First-principles data

At the r²SCAN level, Ir20Y23 (P-3m1, no. 164) shows a bulk modulus of 112 GPa.

At the r²SCAN level, CrNaO4Ti (P2_1/m, no. 11) shows a bulk modulus of 88 GPa.